compound; space group; theory; result
Ni3C (nickel carbide); Pnma, #62; r2SCAN; "states at the Fermi level per eV per atom of its element (Ni 3d) 0.61; states at the Fermi level per eV per atom of its element (C 2p) 0.24"
magnesium copper germanide (MgCuGe); I4/mmm, #139; r2SCAN; "states at the Fermi level per eV per atom of its element (Cu 3d) 0.080; states at the Fermi level per eV per atom of its element (Ge 4s) 0.045; states at the Fermi level per eV per atom of its element (Ge 4p) 0.37"
platinum zinc silicide (Pt8Zn2Si); C2/m, #12; r2SCAN; "states at the Fermi level per eV per atom of its element (Pt 5d) 0.54; states at the Fermi level per eV per atom of its element (Zn 3d) 0.015; states at the Fermi level per eV per atom of its element (Si 3p) 0.22"
tantalum osmium boride (Ta2OsB2); P4/mnc, #128; r2SCAN; "states at the Fermi level per eV per atom of its element (Ta 5d) 0.54; states at the Fermi level per eV per atom of its element (Os 5d) 0.57; states at the Fermi level per eV per atom of its element (B 2p) 0.089"